First-principles data

DFT-PBEsol run on rhombohedral Co₅Fe₁₂Ce₂ in R-3m, #166, neutral Co-site vacancy (V_Co) (13-fold site), 38-atom cell, chemical potentials of the pure elements (remark: doubtful) finished: formation energy = 2.3 eV
PET-MAD-S 1.6 (machine-learned potential) run on tetragonal W₂B (tungsten hemiboride) in I4/mcm, #140, neutral W-site vacancy (V_W), W-rich limit, 24-atom supercell finished: formation energy = 2.6 eV
DFT (LDA) run on monoclinic Sn₂CdI₆ in C2/m, #12, neutral I-site vacancy (V_I) (next to 2 Cd and 1 Sn), 27-atom cell, chemical potentials of the pure elements (remark: doubtful: it includes the strain energy of another functional's geometry) finished: formation energy = 3.0 eV
DFT-HSE06 run on trigonal CuPt₂Y₃Mg₃ in P31m, #157, neutral Pt-site vacancy (V_Pt), 27-atom cell, chemical potentials of the pure elements (remark: doubtful: it includes the strain energy of another functional's geometry) finished: formation energy = 3.1 eV
PBEsol+D3 run on trigonal ordered Ba₀.₅Sr₀.₅Ga₂O₄ in P-31m, #162, neutral Li interstitial (Liᵢ), 42-atom cell, chemical potentials of the pure elements (remark: doubtful: it includes the strain energy of another functional's geometry) finished: formation energy = 0.0 eV
MS-B86bl run on monoclinic Si₃CSn₂ in Cm, #8, neutral C-site vacancy (V_C), 36-atom cell, chemical potentials of the pure elements (remark: doubtful: it includes the strain energy of another functional's geometry) finished: formation energy = 0.4 eV
DFT-HSE06 run on tetragonal Ag₃Pd₄Te in I4/mmm, #139, neutral Pd-site vacancy (V_Pd), 32-atom cell, chemical potentials of the pure elements (remark: doubtful: it includes the strain energy of another functional's geometry) finished: formation energy = 0.7 eV
MS-PBEl run on rhombohedral Hf₄BaS₈ in R-3m, #166, neutral Hf-site vacancy (V_Hf) (site 2 of 2), 26-atom cell, chemical potentials of the pure elements (remark: doubtful: it includes the strain energy of another functional's geometry) finished: formation energy = 5.4 eV